{"compound": "hexagonal Al4Nb5", "space_group": "P6_3/mcm, no. 193", "method": "r2SCAN", "compression modulus [GPa]": 158}
{"compound": "Hf5In2Al", "space_group": "I4/mmm", "method": "r2SCAN", "real part ε_1 of the complex permittivity for 633 nm light": 1.9, "imaginary permittivity ε″ at 633 nm": 20}
{"compound": "tetragonal AlAu6Mn", "space_group": "I4/mmm, no. 139", "method": "r2SCAN", "elastic constant C11 [GPa]": 200, "elastic constant C12 [GPa]": 84.3, "elastic constant C13 [GPa]": 143, "elastic constant C33 [GPa]": 150, "elastic constant C44 [GPa]": 52.6, "elastic constant C66 [GPa]": 3.9}
{"compound": "monoclinic VCaF6", "space_group": "C2/m, no. 12", "method": "r2SCAN+U", "Bader volume averaged over Ca sites [Å^3]": 12.1, "Bader volume averaged over V sites [Å^3]": 6.4, "Bader volume averaged over F sites [Å^3]": 16.5}
{"compound": "orthorhombic PtNi2P", "space_group": "Cmcm, no. 63", "method": "r2SCAN", "resistivity–mean free path product along the worst axis [×10⁻¹⁶ Ω m²]": 19.0}
{"compound": "La2AgGaS5", "space_group": "Cmc21", "method": "r2SCAN", "average volume per atom [Å3/atom]": 22.2}
{"compound": "rhombohedral NbZr3C2N2", "space_group": "R-3m, no. 166", "method": "r2SCAN", "Bader volume averaged over Zr sites [Å^3]": 11.3, "Bader volume averaged over Nb sites [Å^3]": 11.3, "Bader volume averaged over C sites [Å^3]": 12.9, "Bader volume averaged over N sites [Å^3]": 12.9}
{"compound": "Ta6MnGa", "space_group": "Pm-3", "method": "r2SCAN", "spontaneous magnetization [T]": 0.058, "spin polarization at the Fermi level [%]": -8}
{"compound": "Rb2NaBi", "space_group": "P63/mmc", "method": "r2SCAN+rVV10", "Bader volume averaged over Rb sites [Å^3]": 34.6, "Bader volume averaged over Na sites [Å^3]": 15.1, "Bader volume averaged over Bi sites [Å^3]": 83.9}
{"compound": "monoclinic AmI3O9", "space_group": "P2_1/c, no. 14", "method": "r2SCAN", "Am spin moment magnitude (with SOC) [μ_B]": 5.22, "net spin moment μ_S from a spin-orbit calculation [μB per formula unit]": 5.82}
{"compound": "trigonal CrHgTlF6", "space_group": "P312, no. 149", "method": "r2SCAN+U", "d_NN(Cr–F) [Å]": 1.92, "d_NN(Hg–F) [Å]": 2.32, "d_NN(Tl–F) [Å]": 2.78}
{"compound": "rhombohedral Np3ZnNa4N8", "space_group": "R-3m, no. 166", "method": "r2SCAN shifted to the HSE06 gap", "RI (long-wavelength limit)": 2.65, "ion-clamped dielectric constant": 7.01, "n at 589 nm": 2.92, "zero-frequency electronic birefringence Δn(0)": 0.615, "Δn at 589 nm": 0.814, "E_onset (direct absorption, α = 1/μm) [eV]": 2.39}